1. InBi (P-6m2): HSE06 hybrid DFT (remark: doubtful: it relaxed to a cell whose proportions differ from the given one's by over 8%) mean density of states in a window of roughly ±0.2 eV centred on EF 0.446 states/eV per atom, average vF 12.05 10⁵ m/s